Computed values

Within r2SCAN meta-GGA, Pt2InSe3 (P-3m1) is found to have a volume of 21.7 Å³/atom.

ZrMnPt2 (Fm-3m, #225) was studied in r2SCAN meta-GGA, where its volume equals 17.1 Å³/atom.